PBEsol ΔSCF on r2SCAN+rVV10 geometries gives a surface Hf atom (bonded to 6 O, and to N of the adsorbate; 1.8 Å below the adsorbate-free surface's top heavy atom) beside the adsorbed product of the step O-Hf(C5H5)(NMe2)2* + H2O → O-Hf(C5H5)(NMe2)(OH)* + HNMe2 (earlier: HfCp(NMe2)3 binds at O-H and loses NMe2 as HNMe2) on hydroxylated (-111) surface of monoclinic HfO$_{2}$ with 2.3 terminal and 2.3 bridging OH groups per nm² (coverage 0.76 per nm²) (remark: its lab check passed, but had no case like this; the product may have lower forms; less sure for a transition metal in a compound) a hafnium 4f7/2 core-electron binding energy shift (ΔCEBE) from the same level in the substrate of 0.03 eV.